Simulation summary

TaMo3Ge4Si4 [I4mm, #107] by MACE-MPA-0 (machine-learned potential) → compression modulus 185 GPa
ZrSiN2O [Cc, #9] by PBEsol → compression modulus 131 GPa
Li2TaNbO6 [R3] by MACE-MPA-0 (machine-learned potential) → compression modulus 106 GPa
Cd3TeSSe [Cm, #8] by SevenNet-l3i5 (machine-learned potential) → compression modulus 43 GPa
zinc-blende CdSe [F-43m] by PBE → compression modulus 45 GPa; vs lab value: CdSe (P63mc): bulk modulus = 54 GPa (polycrystal, 298 K)
Zr2SnSiO8 [I-4m2, #119] by PBE → compression modulus 186 GPa
Li4AgCl3Br2 [Immm] by PET-MAD-S 1.6 (machine-learned potential) → compression modulus 34 GPa
LiGaSeS [Cm] by PBE+D3 → compression modulus 42 GPa
Cs3RbH4 [Pm-3m] by r2SCAN → compression modulus 10 GPa
In4AlGa3P4As4 [P1, #1] by PET-OMat-S (machine-learned potential) → compression modulus 60 GPa
Si2GeC [P-4m2, #115] by PBE → compression modulus 114 GPa
SrCaIr3O8 [R3m, #160] by SevenNet-0 (machine-learned potential) → compression modulus 100 GPa
K2AgAs [Cmcm, #63] by PET-OMAD-S+D3(BJ) (machine-learned potential) → compression modulus 26 GPa
In3SbBi2 [P3m1, #156] by SevenNet-l3i5 (machine-learned potential) → compression modulus 41 GPa
Fe3Sn [Fm-3m] by PBEsol → compression modulus 172 GPa
Ga2Al2As3Bi [Pm] by PBE → compression modulus 55 GPa